Formula, Symmetry, Functional, Energy of formation [eV/atom]
InMoO6, C2/m, r2SCAN+rVV10, -1.59